First-principles data

| Compound | Symmetry | Theory | Volume per atom [Å^3/atom] |
|---|---|---|---|
| GeSi2O6 | C222 | DFT (PBEsol) | 15 |
| LuBiAl2O6 | P4/mmm | DFT (PBEsol) | 10 |